First-principles data

The (112̄0) face of ordered Ga₀.₅Al₀.₅As (No. 156) (16.0 Å slab) was studied in PBEsol, where its EA equals 4.1 eV.